Simulation summary

Formula, Space group, System, Functional, Remark, Electron effective mass [electron masses]
HfZr2S6, P-3m1, applied [1-100]–[11-20] shear of +0.75%, rev-vdW-DF2, doubtful, 0.59
ordered W0.25Mo0.75S2, Imm2, "(010) plane strained biaxially by +2.4%, remaining dimensions unchanged", LDA, -, 0.61
InGa3Se2S2, P3m1, "+2% uniaxial strain along [11-20], other dimensions held", PBE+D3(BJ), -, 0.13
Ga4Al2PAs5, Cm, +1.5% biaxial strain in the (100) plane, PBEsol, -, 0.06
TaNb2VO10, P-4, -, PBEsol, doubtful, 1.05
BeSc2P2S, P-6m2, at 3 GPa, r2SCAN, -, 0.59
AlGaN2, Cm, -, LDA, -, 0.26
ordered Ge1.5Si1.5N4, C2, -, PBE+D3(BJ), -, 0.43